DFT results

[HSE06] BaNi4O7 (P63/m): theoretical energy gap = 0.00 eV
[r2SCAN] Pt5CuP (P4/mmm), -2.4% axial strain in the [100] direction: theoretical energy gap = 0.00 eV
[r2SCAN] Mg2Hg2Zn3CuS8 (Pm): mean density of states in a window of roughly ±0.4 eV centred on E_F = 0.300 states/eV per atom
[r2SCAN] ZrMn6AlIn3Sn2 (P-6m2), spins alternating (0001) planes: mean density of states in a window of roughly ±0.4 eV centred on E_F = 0.759 states/eV per atom, max. atomic spin moment m_s = 2.908 Bohr magnetons
[LDA] Zn3SiGe2C3S3 (P31c): average electron effective mass = 0.35 mₑ
[r2SCAN+rVV10] Li5MnPt6 (Immm) (remark: not the ground state): net magnetization = 0.38 μB per atom
[r2SCAN] Ir3WO8 (Immm): mass per unit volume = 11.32 g/cc, mean nearest-neighbour distance = 1.961 Å, lattice parameter along the a axis = 6.296 Å, length of lattice vector b = 6.393 Å, c-axis length = 6.475 Å, ⟨d⟩ from the W site to its 6 NNs = 1.953 Å
[r2SCAN] SrAlB2O6 (R-3), at 6 GPa: volume = 10.3 Å3/atom